Computed values

Within r2SCAN-D4/SMD//B3LYP-D4, the aqueous cleavage of the Si-O bond of Si(OSiH3)3-OSiH3 (a cluster model of SiO2) by HF with HCl (3 further explicit waters, etchant at 1 mol/L, its parts already together, associative path) (remark: this method missed its lab check) is found to have an activation free energy at 25 °C (largest rise from the reactants or any earlier minimum) of 67.7 kJ mol⁻¹ and a log10 of the per-bond transition state theory rate in s⁻¹ at 25 °C with 1 M preformed etchant complex of 0.9.

the aqueous cleavage of the Ge-N bond of GeF3-NH2 (a cluster model of the oxidised surface of a nitride of Ge) by HF with H3O⁺ (3 further explicit waters, etchant at 1 mol/L, its parts already together, associative path) was studied in r2SCAN-D4/SMD//B3LYP-D4 (remark: this method missed its lab check), where its activation free energy at 25 °C (largest rise from the reactants or any earlier minimum) equals 98.4 kJ mol⁻¹ and its log10 of the per-bond transition state theory rate in s⁻¹ at 25 °C with 1 M preformed etchant complex equals -4.4.

the aqueous cleavage of the Si-O bond of Si(CH3)2-O in the ring Si(CH3)2O(SiH2O) (a cluster model of a low-k organosilicate) by acid hydrolysis with H3O⁺ (microsolvated by 3 extra waters, 1 mol/L etchant, associative route) was studied in ωB97M-V/C-PCM//B3LYP-D4 (remark: this method missed its lab check; probably too high, as the hydronium must stay beside the bond), where its activation free energy at 25 °C (largest rise from the reactants or any earlier minimum) equals 51.9 kJ mol⁻¹ and its decadic logarithm of the Eyring–Polanyi rate per bond in s⁻¹ at 25 °C with etchant at 1 mol dm⁻³ equals 3.7.

H3PO4-induced indium–nitrogen bond cleavage in [In(OH)3–NH2]⁻(aq) (a molecular model of InN under basic conditions) (3 additional explicit waters, etchant concentration 1 mol/L, via initial coordination of the entering group to the metal) was studied in ωB97M-V/C-PCM//B3LYP-D4 (remark: this method missed its lab check; the metal has fewer neighbors than in many solids, so may react far more easily than its film; the metal may hold too few waters; ωB97M-V's barriers on metals are below measured ones), where its overall free-energy barrier ΔG‡ (25 °C, largest climb from the reactants or any earlier minimum, even an off-pathway one) equals 49.3 kJ mol⁻¹.

the aqueous cleavage of the Si-B bond of SiF3-BH3⁻ (a cluster model of boron-doped silicon) by F⁻ (microsolvated by 3 extra waters, 1 mol/L etchant, associative route) was studied in ωB97M-V/SMD//B3LYP-D4 (remark: this method missed its lab check; continuum solvation is poor at so high a charge), where its activation free energy at 25 °C (largest rise from the reactants or any earlier minimum) equals 138.8 kJ mol⁻¹, its decadic logarithm of the Eyring–Polanyi rate per bond in s⁻¹ at 25 °C with etchant at 1 mol dm⁻³ equals -11.5 and its decimal logarithm of the second-order Eyring rate coefficient per bond in dm³ mol⁻¹ s⁻¹ at 25 °C and infinite dilution equals -11.5.

OH⁻-induced splitting of ZrF3-OZr(OH)3 (ZrO2 model cluster) at its Zr–O bond under aqueous conditions (extra explicit H2O: 3, etchant: 1 mol/L, reaction type: hydrolysis) was studied in PBE0-D3(BJ)/SMD//B3LYP-D4 (remark: this method missed its lab check; the metal has fewer neighbors than in many solids, so may react far more easily than its film; the metal may hold too few waters; ωB97M-V's barriers on metals are below measured ones; forms with a further bridge, which can be much lower, were left out), where its activation free energy at 25 °C (largest rise from the reactants or any earlier minimum) equals 56.5 kJ mol⁻¹ and its decadic logarithm of the Eyring–Polanyi rate per bond in s⁻¹ at 25 °C with etchant at 1 mol dm⁻³ equals 2.9.

the splitting of the silicon model compound SiF3-SiH2SiH3 at the Si-Si bond by HF in water (microsolvated by 3 extra waters, 1 mol/L etchant, associative route) was studied in ωB97M-V/C-PCM//B3LYP-D4 (remark: this method missed its lab check; B3LYP-D4 and ωB97M-V disagree, so the saddle may be misplaced), where its activation free energy at 25 °C (largest rise from the reactants or any earlier minimum) equals 104.2 kJ mol⁻¹ and its decadic logarithm of the Eyring–Polanyi rate per bond in s⁻¹ at 25 °C with etchant at 1 mol dm⁻³ equals -5.5.

the aqueous cleavage of the Si-O bond of Si(OH)3-OAl(OH)3⁻ (a cluster model of a silicate of Al) by water (helped by H3PO4) (3 additional explicit water molecules, 1 M etchant, associative pathway, not the lowest path found) was studied in LC-ωPBE-D3(BJ)/SMD//B3LYP-D4 (remark: this method missed its lab check; the metal has fewer neighbors than in many solids, so may react far more easily than its film; the metal may hold too few waters; forms with a further bridge, which can be much lower, were left out), where its activation free energy at 25 °C (largest rise from the reactants or any earlier minimum) equals 72.2 kJ mol⁻¹.